Ag3BiO4 (space group P-43m, no. 215) by r2SCAN => calculated energy gap 0.00 eV
Li2TlICl2 (space group I-42m, no. 121) by AM05 => conduction-band effective mass 0.56 mₑ
HgTe (space group F-43m, no. 216) by PBEsol => heat of formation -0.17 eV/atom; vs measured: formation enthalpy = -7.6 kcal/mol, or -0.165 eV/atom (298 K)
Y3ZrO (space group Pm-3m, no. 221) by HSE06 => heat of formation -1.08 eV/atom
MgPd5AlGa (space group I4mm, no. 107) by PBEsol => atomic volume 14.5 Å^3/atom
Re3Se2Te4 (space group P-6m2, no. 187), in the W3Se2Te4 lattice by LDA => mean density of states in a window of roughly ±0.2 eV centred on EF 1.001 states/eV per atom
Cs2NaScCl6 double perovskite (space group Fm-3m, no. 225), +2% isotropic strain within the (001) plane by LDA => strain energy 3.728 meV atom⁻¹, mean biaxial stress (tension positive) 1.146 GPa
Hf2ZrSiO8 (space group Cmm2, no. 35), in the Hf2TiSiO8 lattice by r2SCAN => hole conductivity effective mass (directional harmonic mean) 2.134 mₑ
CoRuAgCu (space group Pmm2, no. 25) by LDA => atomic volume 12.7 Å^3/atom
SrCaSnPbTe4 (space group P2/m, no. 10), uniaxially strained by +1% along [010] by r2SCAN => conduction-band effective mass 0.22 mₑ
MoMnBr5 (space group C2/c, no. 15) by PBEsol => magnetization M 0.29 μ_B/atom
Sc5As4Te (space group Immm) by r2SCAN => mean density of states in a window of roughly ±0.2 eV centred on EF 0.211 states/eV per atom
delafossite CuInO2 (space group R-3m), -1% uniaxial strain along [1-100] by PBEsol (remark: doubtful) => static dielectric constant κ 8.7
FeNi4Cu2 (space group C2/m, no. 12) by PBEsol+SOC => magnetization M 0.66 μ_B/atom
U2RuGa8 (space group P4/mmm), +2.4% uniaxial strain along [001], other dimensions held by LDA (remark: not the ground state; doubtful) => magnetization M 0.27 μ_B/atom
CoPt (space group P4/nmm) by EAM (force field) (remark: without LO-TO splitting) => ω_max(Γ) 273 cm⁻¹